Calculated properties

TiSi (Pnma, orthorhombic), hydrogen diffusing interstitially, highest saddle point along the three-dimensional migration path, H adjacent to 1 Si and 2 Ti | r2SCAN | ħω of H (softer of two modes perpendicular to the path, fixed host) 137 meV | higher vibrational energy ħω of H perpendicular to the migration path (host atoms fixed) 252 meV
HfC (Fm-3m, cubic), hydrogen diffusing interstitially, highest saddle point along the three-dimensional migration path, H adjacent to 4 C and 4 Hf | r2SCAN | ħω of H (softer of two modes perpendicular to the path, fixed host) 148 meV | higher vibrational energy ħω of H perpendicular to the migration path (host atoms fixed) 148 meV
Ni₂Si (Pnma, orthorhombic), hydrogen diffusing interstitially, highest saddle point along the three-dimensional migration path, H adjacent to 3 Ni and 1 Si | r2SCAN | ħω of H (softer of two modes perpendicular to the path, fixed host) 160 meV | higher vibrational energy ħω of H perpendicular to the migration path (host atoms fixed) 214 meV
Ni₃Si (Pm-3m, cubic), H bound to the Si vacancy, H coordinated by 3 Ni | r2SCAN | ħω_min of the three H normal modes (frozen host) 132 meV | ħω_2 of H in the frozen host (ω_1 ≤ ω_2 ≤ ω_3) 132 meV | energy of the highest of the three local vibrational modes of H in a frozen host lattice 132 meV
TaB₂ (P6/mmm, hexagonal), H bound to the Ta vacancy, H coordinated by 1 B | r2SCAN (remark: the real crystal is probably full of vacancies, unlike this ideal one) | ħω_min of the three H normal modes (frozen host) 102 meV | ħω_2 of H in the frozen host (ω_1 ≤ ω_2 ≤ ω_3) 118 meV | energy of the highest of the three local vibrational modes of H in a frozen host lattice 176 meV
TiN (Fm-3m, cubic), H bound to the Ti vacancy, H coordinated by 1 N | r2SCAN | ħω_min of the three H normal modes (frozen host) 89 meV | ħω_2 of H in the frozen host (ω_1 ≤ ω_2 ≤ ω_3) 89 meV | energy of the highest of the three local vibrational modes of H in a frozen host lattice 398 meV
Re (P63/mmc), interstitial H, most stable site, H next to 6 Re | r2SCAN | ħω_min of the three H normal modes (frozen host) 91 meV | ħω_2 of H in the frozen host (ω_1 ≤ ω_2 ≤ ω_3) 120 meV | energy of the highest of the three local vibrational modes of H in a frozen host lattice 120 meV
AlV₂C (P6₃/mmc, hexagonal), Hᵢ center, most stable site, H next to 3 V and 3 Al and 1 C | r2SCAN | ħω_min of the three H normal modes (frozen host) 101 meV | ħω_2 of H in the frozen host (ω_1 ≤ ω_2 ≤ ω_3) 101 meV | energy of the highest of the three local vibrational modes of H in a frozen host lattice 144 meV
IrSi (Pnma, orthorhombic), Hᵢ center, minimum-energy hydrogen site excluding zero-point vibrations, neighbors: 2 Ir, 2 Si | r2SCAN | ħω_min of the three H normal modes (frozen host) 62 meV | ħω_2 of H in the frozen host (ω_1 ≤ ω_2 ≤ ω_3) 125 meV | energy of the highest of the three local vibrational modes of H in a frozen host lattice 142 meV
AlMo₃ (Pm-3n, cubic), Hᵢ center, ground-state configuration, H adjacent to 3 Mo and 1 Al | r2SCAN | ħω_min of the three H normal modes (frozen host) 64 meV | ħω_2 of H in the frozen host (ω_1 ≤ ω_2 ≤ ω_3) 189 meV | energy of the highest of the three local vibrational modes of H in a frozen host lattice 189 meV
Mo₃Si (Pm-3n, cubic), Hᵢ center, lowest-energy site, H coordinated by 4 Mo | r2SCAN | ħω_min of the three H normal modes (frozen host) 158 meV | ħω_2 of H in the frozen host (ω_1 ≤ ω_2 ≤ ω_3) 158 meV | energy of the highest of the three local vibrational modes of H in a frozen host lattice 229 meV
TiB₂ (P6/mmm, hexagonal), H bound to the Ti vacancy, H coordinated by 1 B | r2SCAN | ħω_min of the three H normal modes (frozen host) 114 meV | ħω_2 of H in the frozen host (ω_1 ≤ ω_2 ≤ ω_3) 136 meV | energy of the highest of the three local vibrational modes of H in a frozen host lattice 155 meV
PtAl2 (Fm-3m), H trapped at a vacancy of Pt, H next to 2 Al | r2SCAN | ħω_min of the three H normal modes (frozen host) 44 meV | ħω_2 of H in the frozen host (ω_1 ≤ ω_2 ≤ ω_3) 127 meV | energy of the highest of the three local vibrational modes of H in a frozen host lattice 143 meV
Al₃Ni₂ (P-3m1, trigonal), Hᵢ center, ground-state configuration, H adjacent to 1 Ni and 1 Al | r2SCAN | ħω_min of the three H normal modes (frozen host) 75 meV | ħω_2 of H in the frozen host (ω_1 ≤ ω_2 ≤ ω_3) 102 meV | energy of the highest of the three local vibrational modes of H in a frozen host lattice 217 meV
ZrB2 (P6/mmm), interstitial H, most stable site, H next to 1 B | r2SCAN | ħω_min of the three H normal modes (frozen host) 162 meV | ħω_2 of H in the frozen host (ω_1 ≤ ω_2 ≤ ω_3) 188 meV | energy of the highest of the three local vibrational modes of H in a frozen host lattice 188 meV
Ag (Fm-3m, cubic), Hᵢ center, a further low-energy defect structure, 4 Ag adjacent to the H atom, which lies 1.78 Å from the closest ideal Ag site | r2SCAN | ħω_min of the three H normal modes (frozen host) 109 meV | ħω_2 of H in the frozen host (ω_1 ≤ ω_2 ≤ ω_3) 109 meV | energy of the highest of the three local vibrational modes of H in a frozen host lattice 109 meV
V (Im-3m, cubic), one hydrogen atom captured by a single vacancy, H coordinated by 5 V | r2SCAN (remark: run without spin, though r2SCAN would give the crystal moments) | ħω_min of the three H normal modes (frozen host) 101 meV | ħω_2 of H in the frozen host (ω_1 ≤ ω_2 ≤ ω_3) 101 meV | energy of the highest of the three local vibrational modes of H in a frozen host lattice 171 meV
NbC (Fm-3m, cubic), hydrogen diffusing interstitially, highest saddle point along the three-dimensional migration path, H adjacent to 4 C and 3 Nb | r2SCAN | ħω of H (softer of two modes perpendicular to the path, fixed host) 153 meV | higher vibrational energy ħω of H perpendicular to the migration path (host atoms fixed) 153 meV
VSi₂ (P6₂22, hexagonal), Hᵢ center, other low-energy H site, coordination shell 2 V + 2 Si, distance to nearest ideal Si position 1.62 Å | r2SCAN | ħω_min of the three H normal modes (frozen host) 129 meV | ħω_2 of H in the frozen host (ω_1 ≤ ω_2 ≤ ω_3) 137 meV | energy of the highest of the three local vibrational modes of H in a frozen host lattice 186 meV
W (Pm-3n, cubic), Hᵢ center, a further low-energy defect structure, 4 W adjacent to the H atom, which lies 1.75 Å from the closest ideal W site | r2SCAN | ħω_min of the three H normal modes (frozen host) 148 meV | ħω_2 of H in the frozen host (ω_1 ≤ ω_2 ≤ ω_3) 185 meV | energy of the highest of the three local vibrational modes of H in a frozen host lattice 198 meV
Ta₂N (P-31m, trigonal), Hᵢ center, alternative low-energy configuration, H coordinated to 6 Ta and 2 N, 2.14 Å from the closest Ta site of the defect-free lattice | r2SCAN | ħω_min of the three H normal modes (frozen host) 65 meV | ħω_2 of H in the frozen host (ω_1 ≤ ω_2 ≤ ω_3) 66 meV | energy of the highest of the three local vibrational modes of H in a frozen host lattice 142 meV
Ti₂CN (I4₁/amd, tetragonal), H bound to the N vacancy, H coordinated by 6 Ti | r2SCAN | ħω_min of the three H normal modes (frozen host) 101 meV | ħω_2 of H in the frozen host (ω_1 ≤ ω_2 ≤ ω_3) 101 meV | energy of the highest of the three local vibrational modes of H in a frozen host lattice 103 meV
TiSi₂ (Fddd, orthorhombic), Hᵢ center, ground-state configuration, H adjacent to 2 Si and 2 Ti | r2SCAN | ħω_min of the three H normal modes (frozen host) 101 meV | ħω_2 of H in the frozen host (ω_1 ≤ ω_2 ≤ ω_3) 130 meV | energy of the highest of the three local vibrational modes of H in a frozen host lattice 181 meV
Pd₂Si (P-62m, hexagonal), hydrogen diffusing interstitially, highest-energy transition state of (001) in-plane migration, H with 3 Pd and 2 Si neighbors | r2SCAN | ħω of H (softer of two modes perpendicular to the path, fixed host) 57 meV | higher vibrational energy ħω of H perpendicular to the migration path (host atoms fixed) 75 meV
V₂N (P-31m, trigonal), hydrogen diffusing interstitially, highest-energy transition state of (001) in-plane migration, H neighboring 3 V | r2SCAN | ħω of H (softer of two modes perpendicular to the path, fixed host) 179 meV | higher vibrational energy ħω of H perpendicular to the migration path (host atoms fixed) 269 meV
CuAl2 (I4/mcm), interstitial H, another low site, H next to 2 Al, 1.40 Å from the nearest ideal Al site | r2SCAN | ħω_min of the three H normal modes (frozen host) 61 meV | ħω_2 of H in the frozen host (ω_1 ≤ ω_2 ≤ ω_3) 64 meV | energy of the highest of the three local vibrational modes of H in a frozen host lattice 247 meV
WN (Pm-3m, cubic), Hᵢ center, lowest-energy site, H coordinated by 6 W | r2SCAN | ħω_min of the three H normal modes (frozen host) 93 meV | ħω_2 of H in the frozen host (ω_1 ≤ ω_2 ≤ ω_3) 93 meV | energy of the highest of the three local vibrational modes of H in a frozen host lattice 93 meV
Zr (P6₃/mmc, hexagonal), hydrogen diffusing interstitially, at the top of the highest barrier on the 3D diffusion pathway, 3 Zr neighboring H | r2SCAN | ħω of H (softer of two modes perpendicular to the path, fixed host) 184 meV | higher vibrational energy ħω of H perpendicular to the migration path (host atoms fixed) 191 meV
Al₃Nb (I4/mmm, tetragonal), hydrogen diffusing interstitially, at the top of the highest barrier on the 3D diffusion pathway, 2 Al neighboring H | r2SCAN | ħω of H (softer of two modes perpendicular to the path, fixed host) 92 meV | higher vibrational energy ħω of H perpendicular to the migration path (host atoms fixed) 244 meV
Mo (Im-3m, cubic), Hᵢ center, lowest-energy site, H coordinated by 4 Mo | r2SCAN | ħω_min of the three H normal modes (frozen host) 133 meV | ħω_2 of H in the frozen host (ω_1 ≤ ω_2 ≤ ω_3) 186 meV | energy of the highest of the three local vibrational modes of H in a frozen host lattice 186 meV
ScAl₃ (Pm-3m, cubic), H bound to the Sc vacancy, H coordinated by 4 Al and 1 Sc | r2SCAN | ħω_min of the three H normal modes (frozen host) 49 meV | ħω_2 of H in the frozen host (ω_1 ≤ ω_2 ≤ ω_3) 72 meV | energy of the highest of the three local vibrational modes of H in a frozen host lattice 136 meV
RuO₂ (P4₂/mnm, tetragonal), H bound to the Ru vacancy, H coordinated by 1 O | r2SCAN (remark: run without spin, though r2SCAN would give the crystal moments; it has a very soft mode at the vacancy, so its vibrations are rough) | ħω_min of the three H normal modes (frozen host) 23 meV | ħω_2 of H in the frozen host (ω_1 ≤ ω_2 ≤ ω_3) 106 meV | energy of the highest of the three local vibrational modes of H in a frozen host lattice 440 meV